DFT results

Q: What does transition-state theory on r²SCAN+rVV10 (no better than guessing on published processes) give for the initial uptake of tricarbonyl(trimethylenemethane)ruthenium after the inhibitor acetylacetone (enol) (100 Pa; a layer with a one-molecule gap in each cell wherever it stays) on bare Ru(0001) vs. methylated a-SiO$_{2}$ as a SiOCH model (2.8 nm⁻² Si-CH$_{3}$, 1.4 nm⁻² OH) (precursor supplied at 10 Pa) (remark: this method missed its lab check on sticking probabilities; first steps on ideal surfaces, not a film's selectivity; one patch of a glass that a learned potential made; the slab may have a lower form; this approach missed its lab check on selectivity; uptake on Ru(0001) is rough; uptake on SiOCH may be too low)?
A: The log10(R_Ru(0001)/R_SiOCH) for uptake at 150 °C is 11.0.